Relaxed structures from a DFT study of interstitial H near the interface of HfO2 on In-terminated InP(001)

They can include metastable forms and reference structures, such as a clean host or a free molecule. Learned potentials proposed many of the starting structures, and made any amorphous part.

A periodic cell (H3Hf40In48O91P40, charge +1), relaxed in r2SCAN:
222
Lattice="11.8136 0 0 0 11.8136 0 -0.8021 0.7051 27.9106" pbc="T T T"
In 9.15 5.581 0.127
O 1.326 1.61 0.218
In 11.669 8.835 0.223
In 5.256 9.238 0.187
H 9.775 10.519 0.54
In 8.831 0.223 0.587
In 11.559 3.141 0.711
In 2.728 0.131 1.114
P 7.156 4.499 1.474
P 10.058 7.459 1.624
P 3.948 7.569 1.586
P 6.941 10.581 1.63
P 1.339 4.847 1.665
P 4.309 1.917 1.829
P 1.041 10.363 1.974
P 10.038 1.767 2.16
In 5.546 6.023 2.849
In 8.529 9.089 2.945
In 2.647 3.326 3.219
In 11.577 6.09 3.211
In 5.616 0.195 3.256
In 2.644 8.935 3.328
In 11.497 0.15 3.439
In 8.391 3.225 3.351
P 6.85 7.705 4.341
P 1.27 1.691 4.705
P 10.033 4.639 4.732
P 4.22 4.712 4.663
P 9.94 10.404 4.689
P 4.11 10.519 4.725
P 7.053 1.632 4.795
P 1.158 7.515 4.796
H 7.686 6.754 4.991
In 2.659 0.191 6.227
In 11.536 3.087 6.175
In 5.565 3.151 6.172
In 2.7 6.075 6.21
In 5.574 9.036 6.199
In 11.498 9.04 6.186
In 8.567 11.941 6.201
In 8.865 5.794 6.613
P 1.171 4.611 7.644
P 10.057 1.6 7.669
P 4.12 1.696 7.682
P 4.134 7.559 7.706
P 1.147 10.525 7.676
P 7.107 10.453 7.668
P 7.021 4.558 7.765
P 10.083 7.617 7.771
In 5.617 11.981 9.07
In 8.568 3.039 9.18
In 2.62 3.16 9.152
In -0.236 6.085 9.204
In 5.571 6.101 9.248
In 2.615 9.041 9.164
In 8.544 9.028 9.246
In 11.505 11.959 9.225
P 4.135 10.551 10.55
P 7.075 1.567 10.614
P 1.16 1.704 10.636
P 10.041 4.584 10.576
P 4.018 4.652 10.684
P 7.092 7.536 10.695
P 1.159 7.588 10.691
P 10.087 10.42 10.724
In 5.532 3.075 11.983
In 2.684 12.036 12.024
In -0.245 3.249 12.129
In 8.588 5.995 12.126
In 5.579 9.092 12.053
In 8.55 11.888 12.108
In 2.534 6.125 12.261
In -0.33 8.913 12.342
P 10.012 1.691 13.43
P 6.993 4.509 13.445
P 1.323 10.54 13.515
P 4.154 1.639 13.598
P 4.111 7.708 13.569
P 7.026 10.49 13.604
P 9.989 7.327 13.743
P 0.949 4.772 13.779
In 2.822 3.427 14.747
In 11.374 11.879 14.7
In 5.627 6.12 14.812
In 8.33 2.902 14.853
In 8.406 8.882 15.002
In 2.964 9.383 15.106
In 5.759 12.119 15.105
O 10.187 10.197 15.158
O 3.982 5.066 15.591
In 11.003 6.012 15.795
O 7.237 1.496 15.927
O 9.495 4.329 15.884
O 7.106 7.165 15.882
O 4.466 10.623 16.028
H 2.108 8.948 16.529
O -0.404 7.95 16.722
O 2.494 3.083 16.797
O -0.185 11.836 16.758
Hf 10.711 9.875 17.045
O 0.942 5.656 17.127
O 8.617 9.054 17.151
Hf 3.118 5.12 17.427
O 5.056 1.168 17.568
O 6.988 3.639 17.681
Hf 8.919 4.104 17.786
O 2.99 7.125 17.835
O 6.812 11.253 17.77
O 9.102 2.063 17.905
O 10.246 5.778 17.921
Hf 7.186 7.408 17.87
O -0.058 2.841 17.952
Hf 4.833 10.868 17.962
Hf 7.1 1.534 18.138
Hf 3.389 2.024 18.228
Hf 0.971 7.56 18.221
O 4.385 3.865 18.34
O 5.461 6.319 18.346
O 5.817 8.817 18.258
O 0.577 9.555 18.338
O 9.744 11.149 18.303
Hf 10.921 1.096 18.376
O 2.926 11.794 18.415
Hf 0.059 4.566 18.802
O 7.834 5.614 18.943
Hf 8.102 10.193 19.009
O 2.032 4.868 19.205
Hf 5.974 4.573 19.435
Hf 4.24 7.673 19.409
O 8.494 7.993 19.394
O 3.974 9.781 19.528
O 9.915 4.164 19.605
O 0.446 11.912 19.608
Hf 1.861 10.449 19.666
O 6.289 2.594 19.828
O -0.22 6.866 19.878
O 2.136 8.19 19.938
O 7.72 12.281 19.883
Hf 9.506 6.346 20.017
O 3.073 2.487 20.144
O 10.389 1.506 20.504
O 4.147 5.629 20.494
O 6.791 9.829 20.609
O 9.498 10.139 20.591
O 4.995 12.116 20.641
O 0.303 4.064 20.788
Hf 2.311 4.307 21.158
Hf 10.946 11.484 21.243
O 0.534 9.902 21.336
Hf 6.76 1.408 21.389
O 4.848 8.009 21.371
Hf 4.964 10.228 21.416
Hf 10.234 3.3 21.467
O 6.482 4.997 21.477
O 2.823 11.097 21.482
Hf 3.373 1.264 21.744
O 9.293 5.225 21.73
Hf 0.971 7.798 21.696
O 8.231 2.744 22.04
Hf 8.204 9.899 22.098
O 1.966 2.682 22.308
O 1.815 5.989 22.348
Hf 5.006 6.144 22.316
O 4.999 2.104 22.513
O 8.211 7.973 22.474
O 6.711 11.415 22.594
O 0.428 12.274 22.607
O 9.656 11.233 22.823
O -0.491 7.715 22.918
O 2.288 8.758 22.967
O 3.902 4.537 23.056
Hf 7.846 4.614 23.149
Hf 1.617 10.688 23.247
O -0.621 3.408 23.26
O 4.604 10.203 23.399
O 2.737 0.765 23.744
O 6.512 6.075 23.842
Hf 0.754 2.065 23.901
O 4.021 6.806 24.116
O 8.036 9.845 24.234
O 6.537 3.286 24.319
O 9.077 5.944 24.303
O -0.071 10.019 24.279
Hf 4.593 3.003 24.381
Hf 2.212 5.673 24.382
Hf 8.037 7.747 24.457
O 8.945 3.428 24.583
Hf 6.247 10.879 24.592
O 10.826 0.92 24.733
O 2.167 3.595 24.676
O 5.987 8.484 24.747
O 0.177 5.899 24.785
Hf 3.72 8.816 24.75
Hf 9.87 10.798 24.789
O 5.24 0.918 24.928
Hf -0.134 8.039 24.885
Hf 10.427 4.657 25.136
O 2.44 10.374 25.107
O 1.951 7.607 25.263
O 7.947 12.006 25.301
O 9.781 8.573 25.372
Hf 7.782 2.137 25.579
Hf 5.483 6.562 25.694
Hf 3.402 12.091 25.751
O 1.421 1.222 25.895
O -0.095 3.232 25.88
O 4.952 4.634 25.943
O 4.819 10.438 26.063
O 3.708 2.384 26.375
O 7.333 6.889 26.374
Hf -0.623 1.19 26.624
O 4.171 7.804 26.637
Hf 1.84 3.273 26.663
O 2.216 5.23 26.687
O 10.655 11.066 26.731
O 9.377 1.978 26.958
O 0.174 8.201 27.046
O 9.805 5.041 27.108
O 6.749 2.292 27.291
In 1.981 7.183 27.459
O 3.125 11.581 27.72
In 5.111 3.475 27.776

A periodic cell (H3Hf40In48O91P40, charge +1), relaxed in r2SCAN:
222
Lattice="11.8136 0 0 0 11.8136 0 -0.8021 0.7051 27.9106" pbc="T T T"
In 9.145 5.389 0.058
O 1.325 1.611 0.217
In 11.741 8.855 0.205
In 5.258 9.233 0.226
H 9.66 10.425 0.413
In 8.838 0.177 0.583
In 11.6 3.132 0.75
In 2.719 0.121 1.122
P 7.154 4.482 1.494
P 10.24 7.224 1.451
P 3.997 7.549 1.639
P 1.343 4.865 1.702
P 6.898 10.629 1.718
P 4.275 1.934 1.833
H 9.052 7.897 1.852
P 1.032 10.358 2.003
P 10.033 1.741 2.139
In 5.632 6.066 2.97
In 5.547 0.267 3.323
In 2.646 3.345 3.256
In 11.582 5.995 3.333
In 8.411 3.21 3.362
In 2.65 8.923 3.352
In 11.504 0.187 3.455
In 8.147 9.395 3.498
P 1.25 1.725 4.74
P 4.215 4.73 4.694
P 6.995 7.501 4.667
P 7.035 1.67 4.835
P 9.97 4.646 4.782
P 1.131 7.541 4.826
P 4.085 10.524 4.756
P 9.981 10.498 4.815
In 11.49 3.132 6.211
In 5.557 3.198 6.239
In 2.682 6.095 6.237
In 5.548 9.017 6.227
In 2.633 0.205 6.257
In 8.537 0.206 6.302
In 8.515 6.125 6.255
In 11.475 9.021 6.292
P 4.098 1.709 7.701
P 10.05 1.651 7.731
P 1.154 4.628 7.662
P 7.038 4.642 7.732
P 4.095 7.58 7.745
P 9.988 7.569 7.731
P 1.129 10.549 7.716
P 7.072 10.47 7.689
In 5.595 12.003 9.096
In 8.537 3.133 9.166
In 2.601 3.176 9.17
In 5.559 6.1 9.244
In 11.502 6.095 9.171
In 8.54 9.031 9.233
In 2.586 9.057 9.206
In 11.485 11.978 9.266
P 7.068 1.609 10.603
P 10.024 4.607 10.605
P 4.119 10.566 10.573
P 1.148 1.722 10.664
P 4.002 4.667 10.698
P 1.107 7.583 10.682
P 7.073 7.552 10.694
P 10.062 10.426 10.736
In 5.518 3.087 11.989
In 2.67 12.048 12.045
In -0.268 3.264 12.146
In 8.565 6.021 12.134
In 5.57 9.1 12.06
In 8.526 11.912 12.098
In 2.502 6.14 12.254
In -0.35 8.917 12.347
P 9.996 1.695 13.439
P 6.979 4.52 13.453
P 1.307 10.541 13.525
P 4.146 1.648 13.61
P 4.09 7.715 13.567
P 7.018 10.502 13.607
P 0.936 4.783 13.795
P 9.975 7.334 13.758
In 11.36 11.882 14.706
In 2.811 3.434 14.752
In 5.612 6.133 14.807
In 8.314 2.909 14.855
In 8.395 8.893 15.007
In 2.954 9.386 15.112
In 5.75 12.124 15.108
O 10.179 10.199 15.172
O 3.978 5.067 15.598
In 11.01 6.005 15.792
O 7.237 1.492 15.936
O 9.495 4.325 15.89
O 7.092 7.172 15.885
O 4.465 10.617 16.035
H 2.115 8.944 16.544
O -0.396 7.941 16.728
O 2.499 3.077 16.806
O -0.179 11.827 16.765
Hf 10.716 9.864 17.049
O 0.951 5.648 17.138
O 8.621 9.045 17.16
Hf 3.128 5.111 17.434
O 5.063 1.156 17.576
O 6.998 3.625 17.691
Hf 8.93 4.09 17.79
O 2.999 7.116 17.844
O 6.82 11.239 17.779
O 9.111 2.048 17.913
O 10.257 5.766 17.931
Hf 7.191 7.396 17.871
O -0.053 2.83 17.957
Hf 4.84 10.855 17.965
Hf 7.109 1.519 18.141
Hf 3.396 2.014 18.231
Hf 0.979 7.552 18.225
O 4.395 3.851 18.344
O 5.823 8.803 18.266
O 0.583 9.546 18.349
O 9.754 11.135 18.315
Hf 10.931 1.082 18.381
O 5.468 6.305 18.352
O 2.935 11.783 18.425
Hf 0.069 4.554 18.806
O 7.845 5.601 18.944
Hf 8.111 10.178 19.016
O 2.043 4.851 19.212
Hf 5.987 4.555 19.434
Hf 4.25 7.662 19.413
O 8.502 7.979 19.401
O 3.986 9.771 19.538
O 9.925 4.149 19.611
O 0.457 11.9 19.618
Hf 1.872 10.436 19.672
O 6.296 2.576 19.835
O -0.209 6.855 19.888
O 2.146 8.18 19.945
O 7.731 12.262 19.891
Hf 9.515 6.333 20.019
O 3.084 2.472 20.151
O 10.398 1.49 20.514
O 4.154 5.616 20.498
O 6.803 9.81 20.619
O 9.511 10.121 20.599
O 5.006 12.1 20.653
O 0.314 4.048 20.794
Hf 2.323 4.291 21.16
Hf 10.959 11.468 21.248
O 0.547 9.887 21.346
Hf 6.771 1.386 21.392
O 4.859 7.996 21.378
Hf 4.978 10.211 21.427
Hf 10.243 3.284 21.466
O 6.493 4.98 21.477
O 2.835 11.081 21.494
Hf 3.383 1.247 21.747
O 9.302 5.207 21.736
Hf 0.982 7.784 21.699
O 8.238 2.727 22.04
Hf 8.218 9.877 22.104
O 1.98 2.669 22.318
Hf 5.019 6.128 22.314
O 1.827 5.974 22.353
O 5.008 2.085 22.523
O 8.228 7.95 22.482
O 6.722 11.388 22.605
O 0.446 12.257 22.612
O 9.67 11.213 22.829
O -0.476 7.698 22.928
O 2.301 8.743 22.975
O 3.915 4.524 23.059
Hf 7.85 4.592 23.149
O -0.605 3.397 23.265
Hf 1.633 10.671 23.257
O 4.614 10.185 23.415
O 2.751 0.754 23.759
O 6.525 6.062 23.842
Hf 0.779 2.043 23.911
O 4.039 6.792 24.115
O 8.058 9.818 24.243
O 6.535 3.278 24.329
O 9.092 5.912 24.311
O -0.053 9.997 24.289
Hf 4.594 2.98 24.383
Hf 2.233 5.654 24.378
Hf 8.061 7.721 24.464
O 8.945 3.39 24.573
Hf 6.264 10.847 24.605
O 10.848 0.899 24.726
O 2.208 3.574 24.686
O 0.2 5.876 24.782
O 6.004 8.476 24.768
Hf 3.732 8.797 24.759
Hf 9.889 10.778 24.789
O 5.257 0.896 24.94
Hf -0.112 8.012 24.891
Hf 10.461 4.603 25.084
O 2.46 10.356 25.12
O 1.973 7.579 25.261
O 7.958 11.985 25.291
O 9.807 8.546 25.383
Hf 7.777 2.11 25.58
Hf 5.491 6.539 25.69
O -0.055 3.192 25.845
Hf 3.42 12.072 25.768
O 1.446 1.195 25.915
O 4.958 4.62 25.959
O 4.842 10.425 26.103
O 3.729 2.362 26.395
O 7.346 6.849 26.365
Hf -0.618 1.192 26.617
O 4.175 7.774 26.646
Hf 1.864 3.253 26.67
O 2.219 5.208 26.712
O 10.675 11.065 26.73
O 9.374 1.94 26.946
O 9.851 4.934 27.075
O 0.24 8.203 27.056
O 6.751 2.255 27.308
In 2.041 7.171 27.47
O 3.134 11.57 27.746
In 5.122 3.458 27.791

A periodic cell (H3Hf40In48O91P40, net moment 1 μB), relaxed in r2SCAN:
222
Lattice="11.8136 0 0 0 11.8136 0 -0.8021 0.7051 27.9106" pbc="T T T"
O 1.329 1.614 0.218
In 9.152 5.583 0.151
In 11.677 8.835 0.24
In 5.273 9.26 0.23
H 9.761 10.509 0.495
In 8.831 0.219 0.59
In 11.571 3.147 0.75
In 2.731 0.134 1.135
P 7.172 4.477 1.482
P 3.974 7.548 1.593
P 10.069 7.461 1.636
P 1.352 4.855 1.677
P 6.963 10.606 1.653
P 4.31 1.922 1.839
P 1.051 10.36 1.987
P 10.047 1.746 2.162
In 5.577 5.979 2.9
In 8.552 9.088 2.983
In 2.644 3.325 3.241
In 11.565 6.068 3.235
In 5.62 0.203 3.288
In 2.661 8.924 3.34
In 8.436 3.233 3.374
In 11.509 0.148 3.464
H 5.863 8.674 3.509
P 6.734 7.821 4.303
P 1.241 1.723 4.728
P 4.212 4.697 4.691
P 9.954 10.411 4.718
P 4.085 10.544 4.746
P 7.05 1.659 4.81
P 9.999 4.695 4.755
P 1.147 7.528 4.803
In 2.633 0.218 6.234
In 11.482 3.148 6.179
In 5.577 3.175 6.23
In 2.691 6.091 6.215
In 8.48 6.167 6.207
In 11.476 9.026 6.241
In 8.557 11.953 6.206
In 5.547 9.067 6.256
P 1.165 4.62 7.649
P 10.047 1.616 7.672
P 4.109 1.697 7.697
P 7.056 4.622 7.724
P 4.114 7.564 7.737
P 10.019 7.561 7.716
P 1.142 10.537 7.69
P 7.109 10.472 7.696
In 8.552 3.099 9.131
In 5.614 11.997 9.089
In 2.611 3.171 9.155
In 5.579 6.077 9.228
In 11.519 6.092 9.155
In 2.595 9.046 9.183
In 8.578 9.01 9.219
In 11.493 11.973 9.225
P 7.082 1.599 10.605
P 1.152 1.712 10.646
P 10.033 4.59 10.581
P 4.128 10.556 10.56
P 4.011 4.659 10.693
P 7.088 7.543 10.681
P 1.125 7.575 10.68
P 10.08 10.426 10.727
In 5.529 3.08 11.979
In 5.581 9.088 12.043
In 2.677 12.042 12.027
In -0.259 3.258 12.129
In 8.578 6.006 12.114
In 8.539 11.9 12.09
In 2.517 6.133 12.249
In -0.335 8.913 12.331
P 10.006 1.69 13.434
P 6.989 4.514 13.447
P 1.318 10.539 13.52
P 4.152 1.643 13.603
P 4.104 7.712 13.565
P 7.027 10.49 13.6
P 9.983 7.328 13.745
P 0.943 4.775 13.787
In 2.82 3.431 14.749
In 11.369 11.877 14.701
In 8.322 2.901 14.849
In 5.621 6.125 14.802
In 8.404 8.883 15.001
In 2.964 9.386 15.105
In 5.761 12.116 15.095
O 10.183 10.198 15.169
O 3.984 5.067 15.598
In 11.012 6.007 15.786
O 7.233 1.494 15.935
O 9.497 4.321 15.887
O 7.098 7.166 15.887
O 4.468 10.624 16.035
H 2.123 8.944 16.537
O -0.398 7.945 16.727
O 2.5 3.081 16.804
O -0.184 11.83 16.763
Hf 10.712 9.868 17.049
O 0.95 5.652 17.134
O 8.619 9.049 17.156
Hf 3.125 5.115 17.432
O 5.061 1.164 17.588
O 6.994 3.632 17.69
Hf 8.925 4.097 17.787
O 2.997 7.12 17.844
O 6.818 11.247 17.78
O 9.108 2.055 17.912
O 10.254 5.77 17.921
Hf 7.19 7.404 17.871
O -0.049 2.832 17.959
Hf 4.837 10.866 17.967
Hf 7.105 1.527 18.144
Hf 3.392 2.021 18.237
Hf 0.977 7.556 18.224
O 4.392 3.86 18.347
O 5.822 8.812 18.265
O 0.582 9.551 18.345
O 9.748 11.141 18.312
Hf 10.927 1.087 18.381
O 5.467 6.314 18.355
O 2.929 11.79 18.422
Hf 0.067 4.56 18.803
O 7.842 5.609 18.942
Hf 8.106 10.185 19.018
O 2.04 4.859 19.212
Hf 5.982 4.567 19.441
Hf 4.246 7.669 19.417
O 8.501 7.987 19.399
O 3.98 9.777 19.534
O 9.923 4.157 19.605
O 0.452 11.906 19.615
Hf 1.866 10.442 19.673
O 6.295 2.589 19.837
O -0.213 6.859 19.878
O 2.141 8.185 19.945
O 7.724 12.274 19.893
Hf 9.514 6.338 20.015
O 3.079 2.481 20.152
O 10.395 1.498 20.511
O 4.152 5.625 20.501
O 6.796 9.822 20.618
O 9.502 10.133 20.6
O 5 12.109 20.651
O 0.309 4.06 20.79
Hf 2.316 4.302 21.167
O 0.54 9.896 21.34
Hf 10.953 11.477 21.252
Hf 6.764 1.402 21.399
O 4.852 8.004 21.378
Hf 4.97 10.222 21.428
Hf 10.24 3.293 21.471
O 6.49 4.993 21.479
O 2.83 11.088 21.491
O 9.3 5.221 21.729
Hf 0.981 7.791 21.708
Hf 3.378 1.257 21.754
O 8.238 2.738 22.045
Hf 8.209 9.895 22.109
O 1.971 2.676 22.314
Hf 5.011 6.136 22.324
O 1.82 5.981 22.358
O 5.004 2.096 22.521
O 8.216 7.97 22.484
O 6.714 11.407 22.603
O 0.436 12.266 22.614
O 9.663 11.228 22.831
O -0.482 7.709 22.926
O 2.291 8.751 22.977
O 3.912 4.529 23.06
Hf 7.857 4.612 23.155
O -0.615 3.393 23.254
Hf 1.626 10.682 23.259
O 4.612 10.19 23.411
O 2.742 0.756 23.752
O 6.521 6.068 23.844
Hf 0.758 2.062 23.911
O 4.028 6.8 24.12
O 8.042 9.84 24.243
O 6.547 3.279 24.317
O 9.087 5.941 24.306
O -0.064 10.013 24.285
Hf 4.601 2.998 24.394
Hf 2.219 5.667 24.4
Hf 8.045 7.742 24.468
O 8.955 3.43 24.587
Hf 6.25 10.87 24.607
O 10.835 0.911 24.739
O 2.181 3.586 24.681
O 0.18 5.893 24.794
O 5.998 8.476 24.758
Hf 3.727 8.805 24.775
Hf 9.878 10.794 24.8
O 5.243 0.907 24.935
Hf -0.125 8.034 24.897
O 2.447 10.367 25.117
Hf 10.428 4.658 25.165
O 1.957 7.601 25.276
O 7.953 12.001 25.302
O 9.788 8.569 25.375
Hf 7.793 2.132 25.581
Hf 5.493 6.55 25.702
Hf 3.407 12.084 25.767
O 1.429 1.215 25.904
O -0.081 3.222 25.865
O 4.956 4.621 25.942
O 4.824 10.428 26.082
O 3.716 2.377 26.382
O 7.347 6.872 26.377
Hf -0.617 1.189 26.634
O 4.182 7.779 26.635
Hf 1.849 3.265 26.672
O 2.217 5.225 26.682
O 10.67 11.062 26.735
O 9.385 1.978 26.951
O 9.816 5.039 27.125
O 0.176 8.2 27.05
O 6.753 2.292 27.282
In 1.978 7.174 27.487
O 3.13 11.586 27.734
In 5.121 3.471 27.793

A periodic cell (H3Hf40In48O91P40, charge -1), relaxed in r2SCAN:
222
Lattice="11.8136 0 0 0 11.8136 0 -0.8021 0.7051 27.9106" pbc="T T T"
O 1.317 1.605 0.246
In 9.12 5.548 0.219
In 5.267 9.229 0.246
In 11.587 8.867 0.279
In 8.69 11.571 0.325
In 11.51 3.087 0.839
H 9.971 10.384 0.919
In 2.722 0.118 1.159
P 7.132 4.463 1.53
P 1.324 4.799 1.7
P 10.045 7.412 1.692
P 3.989 7.523 1.66
P 6.904 10.443 1.814
P 4.315 1.887 1.877
P 9.873 1.557 1.961
P 1.052 10.336 2.01
In 5.622 6.026 3.004
In 8.481 8.941 3.124
In 5.612 0.176 3.335
In 8.458 3.118 3.311
In 2.637 3.284 3.262
In 11.556 6.028 3.256
In 11.403 0.135 3.373
In 2.645 8.896 3.357
P 7.033 7.457 4.641
P 1.195 1.653 4.696
P 9.997 4.593 4.738
P 4.191 4.677 4.71
P 9.934 10.383 4.727
P 7.054 1.634 4.836
P 1.133 7.495 4.826
P 4.094 10.482 4.769
In 2.607 0.163 6.219
In 5.561 3.148 6.226
In 11.488 3.085 6.181
In 2.677 6.06 6.239
In 8.506 6.05 6.2
In 5.605 8.964 6.169
In 11.456 9.006 6.235
In 8.55 11.913 6.225
P 10.041 1.581 7.695
P 4.082 1.662 7.685
P 1.147 4.582 7.66
P 7.045 4.589 7.732
P 9.987 7.517 7.692
P 4.122 7.551 7.726
P 7.079 10.426 7.685
P 1.124 10.5 7.706
In 8.549 3.073 9.143
In 11.495 6.064 9.148
In 5.595 11.962 9.071
In 2.605 3.14 9.159
In 5.57 6.066 9.226
In 2.601 9.018 9.18
In 8.556 8.98 9.204
In 11.487 11.943 9.242
P 7.064 1.571 10.599
P 10.026 4.566 10.598
P 4.123 10.534 10.572
P 1.15 1.686 10.662
P 4.01 4.634 10.695
P 1.115 7.547 10.671
P 7.085 7.517 10.692
P 10.065 10.389 10.728
In 5.525 3.058 11.991
In 2.682 12.025 12.046
In -0.257 3.237 12.144
In 8.578 5.989 12.133
In 5.585 9.074 12.053
In 8.528 11.878 12.089
In 2.512 6.11 12.248
In -0.335 8.89 12.333
P 9.998 1.668 13.435
P 6.988 4.494 13.46
P 1.321 10.516 13.53
P 4.151 1.631 13.629
P 4.102 7.696 13.567
P 7.022 10.48 13.619
P 0.949 4.756 13.803
P 9.986 7.314 13.763
In 11.369 11.861 14.705
In 2.829 3.429 14.787
In 5.628 6.119 14.812
In 8.326 2.885 14.869
In 8.413 8.879 15.022
In 2.982 9.377 15.122
In 5.766 12.11 15.133
O 10.189 10.186 15.187
O 3.997 5.064 15.622
In 11.03 6.005 15.811
O 9.501 4.308 15.893
O 7.097 7.163 15.899
O 7.246 1.482 15.959
O 4.479 10.613 16.067
H 2.12 8.916 16.533
O -0.384 7.945 16.75
O 2.526 3.086 16.84
O -0.173 11.828 16.764
O 0.981 5.661 17.15
Hf 10.732 9.868 17.07
O 8.632 9.042 17.172
Hf 3.164 5.129 17.474
O 5.084 1.163 17.612
O 7.012 3.62 17.72
Hf 8.944 4.085 17.799
O 6.838 11.246 17.814
O 9.121 2.044 17.927
O 10.275 5.757 17.915
O 3.023 7.133 17.872
Hf 7.196 7.4 17.887
O -0.046 2.84 17.957
Hf 4.858 10.862 18.005
Hf 7.121 1.522 18.192
Hf 1.002 7.56 18.246
Hf 3.418 2.022 18.27
O 5.835 8.809 18.284
O 9.773 11.136 18.337
Hf 10.947 1.089 18.391
O 4.419 3.861 18.382
O 5.475 6.311 18.382
O 0.615 9.555 18.354
O 2.954 11.792 18.443
Hf 0.09 4.561 18.817
O 7.86 5.605 18.944
Hf 8.123 10.172 19.051
O 2.062 4.866 19.231
O 8.51 7.977 19.412
Hf 6.008 4.572 19.476
Hf 4.263 7.68 19.462
O 9.941 4.165 19.617
O 4.001 9.784 19.566
O 0.48 11.91 19.611
Hf 1.896 10.443 19.702
O 6.315 2.594 19.878
O -0.199 6.857 19.881
O 7.74 12.279 19.934
Hf 9.538 6.334 20.018
O 2.159 8.186 19.972
O 3.09 2.487 20.177
O 10.416 1.506 20.508
O 4.161 5.645 20.535
O 6.809 9.81 20.629
O 9.506 10.117 20.616
O 5.013 12.125 20.674
O 0.328 4.068 20.8
Hf 2.33 4.319 21.199
Hf 10.97 11.476 21.242
O 0.557 9.902 21.345
O 4.861 8.023 21.423
Hf 6.781 1.408 21.453
Hf 10.248 3.294 21.49
O 6.508 5.033 21.498
Hf 5.008 10.248 21.496
O 2.857 11.091 21.523
O 9.329 5.25 21.739
Hf 1.001 7.804 21.749
Hf 3.393 1.268 21.785
O 8.256 2.769 22.054
Hf 8.207 9.914 22.145
O 2 2.696 22.341
O 1.824 5.989 22.393
Hf 5.021 6.158 22.37
O 8.194 8.001 22.547
O 5.016 2.102 22.555
O 6.689 11.38 22.601
O 0.456 12.282 22.592
O 9.7 11.215 22.811
O -0.461 7.731 22.963
O 2.302 8.768 23.003
O 3.924 4.547 23.089
O -0.596 3.384 23.249
Hf 7.879 4.666 23.174
Hf 1.626 10.7 23.277
O 4.658 10.203 23.481
O 2.739 0.765 23.774
Hf 0.767 2.072 23.927
O 6.524 6.09 23.877
O 4.028 6.823 24.166
O 6.548 3.343 24.3
O 9.1 5.988 24.339
O 8.047 9.881 24.298
O -0.067 10.039 24.297
Hf 4.609 3.036 24.432
Hf 2.216 5.696 24.45
Hf 8.042 7.78 24.535
O 8.976 3.5 24.596
O 10.912 0.913 24.738
O 2.172 3.613 24.712
Hf 6.297 10.956 24.728
O 0.177 5.927 24.844
O 6.012 8.465 24.84
Hf 3.745 8.842 24.822
Hf 9.878 10.854 24.788
O 8.047 12.24 24.845
Hf -0.125 8.077 24.942
O 5.238 0.937 24.977
O 2.427 10.388 25.135
Hf 10.423 4.71 25.243
O 1.957 7.632 25.324
O 9.792 8.593 25.415
Hf 7.803 2.2 25.56
Hf 5.495 6.568 25.752
Hf 3.395 12.098 25.799
O 1.442 1.238 25.938
O -0.098 3.237 25.891
O 4.956 4.628 25.963
O 4.766 10.424 26.099
O 3.702 2.4 26.418
O 7.355 6.847 26.426
Hf -0.619 1.198 26.652
Hf 1.834 3.281 26.702
O 2.211 5.247 26.712
O 4.183 7.799 26.697
O 10.603 11.085 26.744
H 7.235 11.161 26.818
O 9.352 1.88 26.907
O 0.163 8.245 27.103
O 9.796 5.019 27.185
O 6.716 2.23 27.26
In 1.958 7.192 27.532
In 5.144 3.436 27.815
O 3.133 11.581 27.765
